First-principles data

gaseous NS⁺, singlet, cation of: nitrogen monosulfide by ωB97X-D3(BJ) → N-S distance 1.418 Å